DFT results

PET-OMat-S (machine-learned potential) gives Bi4SeTe5 (space group C2/m) an average volume per atom of 37 Å3/atom.
r2SCAN meta-GGA predicts that BaSr2CaSe4 (space group P2/m, No. 10) has an average volume per atom of 31 Å3/atom.
DFT (PBEsol) predicts that Cd2HgS3 (space group P3m1) has an average volume per atom of 25 Å3/atom.
DFT (PBEsol) gives BiSbIn2S6 (space group Pm, No. 6) an average volume per atom of 25 Å3/atom.
GFN1-xTB (tight binding) gives SnGe (space group P3m1, No. 156) (external pressure of 4.5 GPa) an average volume per atom of 27 Å3/atom.
DFT (PBEsol) predicts that BaSrCu4 (space group Immm, No. 71) has an average volume per atom of 22 Å3/atom.
SCAN+rVV10 predicts that VAl (space group P21/m, No. 11) has an average volume per atom of 14 Å3/atom.
OFR2 gives zinc blende BeTe an average volume per atom of 22 Å3/atom.
r2SCAN meta-GGA gives Co2NiSi3P6 (space group C2, No. 5) an average volume per atom of 17 Å3/atom.
optB88-vdW predicts that Hf2GaSi3 (space group R-3m) has an average volume per atom of 16 Å3/atom.
MACE-MPA-0 (machine-learned potential) predicts that Na3LiSe2 (space group P-4m2, No. 115) has an average volume per atom of 25 Å3/atom.
r2SCAN meta-GGA predicts that AgSnGaF6 (space group P3, No. 143) ((0001) in-plane biaxial strain of +3%) has an average volume per atom of 14 Å3/atom.